| Crystal | System | Functional | Remark | Lower bound on log10(r_uptake on Mo(110) / r_uptake on Ta₂O₅) at 150 °C | Lower bound on log10(r_uptake on Mo(110) / r_uptake on Ta₂O₅) at 250 °C | Lower bound on log10(r_uptake on Mo(110) / r_uptake on Ta₂O₅) at 350 °C | Maximum log10 ratio of uptake rates, Mo(110) over Ta₂O₅, at 150 °C (upper bound) | Maximum log10 ratio of uptake rates, Mo(110) over Ta₂O₅, at 250 °C (upper bound) | Maximum log10 ratio of uptake rates, Mo(110) over Ta₂O₅, at 350 °C (upper bound) |
|---|---|---|---|---|---|---|---|---|---|
| clean Mo(110) compared with amorphous Ta₂O₅ with an OH density of 4.7 nm⁻² | initial uptake of Mo(C6H6)2 with no inhibitor, precursor partial pressure 10 Pa | transition-state theory on r²SCAN+rVV10 (no better than guessing on published processes) | this method missed its lab check on sticking probabilities; first steps on ideal surfaces, not a film's selectivity; one patch of a glass that a learned potential made; the limits are for a further step that takes 1 s or no time; the slab has a lower form; this approach missed its lab check on selectivity; uptake on Mo(110) may be too high; uptake on Ta2O5 may be too low | 0.0 | 5.6 | 5.5 | 5.8 | 7.6 | 9.3 |